DFT results

LAK on r2SCAN geometries gives an O atom (bonded to 2 Ga and 1 Zn; 2.99 Å from the defect) at an O vacancy holding one H (charge -1; as H on metal; the missing O was bonded to 1 In and 3 Zn; nearest metals In at 1.6 Å, In at 1.8 Å, Zn at 2.0 Å, Zn at 3.6 Å and In at 3.9 Å) in melt-quenched amorphous InGaZnO4 (quench rate 270 K/ps) (remark: such values missed their lab check; a learned potential made the glass; metals trap two of the electrons, and in HSE06 such forms are almost never as stable as charge +1; includes a lasting rearrangement of the glass) a ¹⁷O C_Q of -2.94 MHz.